Simulation summary

formula  symmetry  theory  result
TiGeTe  P4/nmm, no. 129  r²SCAN+rVV10  occupation n_3d per Ti atom 2.9; centre of gravity of the occupied Ti 3d states with respect to the Fermi energy -2.10 eV; occupation n_4s per Ge atom 1.4; centre of gravity of the occupied Ge 4s states with respect to the Fermi energy -8.93 eV; occupation n_4p per Ge atom 2.8; occupation n_5s per Te atom 1.8
CeWO₅  C2/c, no. 15  r2SCAN meta-GGA  occupation n_2p per O atom 4.7; occupied O 2p band center relative to the valence band maximum -2.43 eV
Ba₄GeSI₂  P2/m, no. 10  r²SCAN+rVV10  occupation n_3p per S atom 5.5; centre of gravity of the occupied S 3p states with respect to the Fermi energy -3.48 eV; occupation n_5p per I atom 5.7; centre of gravity of the occupied I 5p states with respect to the Fermi energy -4.83 eV
Y₂Ru₂Sn  C2/c, no. 15  r2SCAN meta-GGA  occupation n_5p per Sn atom 2.8; centre of gravity of the occupied Sn 5p states with respect to the Fermi energy -2.97 eV